First-principles data

bare W(110), reaction HfCl4 → HfCl3* + Cl* at a full inhibitor layer of (dimethylamino)trimethylsilane (bound by SiMe3(NMe2) → SiC5H14N* + ½ H2; 2.0 per nm²), 1.48 nm² cell by r2SCAN+rVV10 (remark: the inhibitors move aside, over an unknown barrier) => transition-state Bader charge of the reacting W atom 0.02 e, transition-state Bader charge of the reacting Hf atom 1.88 e, transition-state Bader charge of the reacting Cl atom -0.69 e